r2SCAN, of the electrons alone, at long wavelengths gives Ca₃MoO₆ [R3̄] a birefringence Δn of 0.050 and a refractive index of 1.999. r2SCAN, of the electrons alone, at long wavelengths predicts that ZrW₂O₈ [C2/m] (remark: relaxed again to a c axis 8% longer than its try's) has a birefringence Δn of 0.172 and a refractive index of 1.940. HSE06, of the electrons alone, at long wavelengths predicts that pyrochlore La₂Hf₂O₇ [Fd3̄m] has a birefringence Δn of 0.000 and a refractive index of 2.013. r2SCAN, of the electrons alone, at long wavelengths predicts that alpha-Hg₂MoO₄ has a birefringence Δn of 0.608 and a refractive index of 2.484. HSE06, of the electrons alone, at long wavelengths gives In6WO12 [R-3] a birefringence Δn of 0.051 and a refractive index of 2.110. As measured, Gd2Mo3O12 (orthorhombic, Pba2) has a refractive index of 1.839 (single crystal, at 632.8 nm, middle principal value). HSE06, on the structure from r2SCAN, of the electrons alone, at long wavelengths predicts that Gd₂Mo₃O₁₂ [C2/c] has a birefringence Δn of 0.049 and a refractive index of 1.970.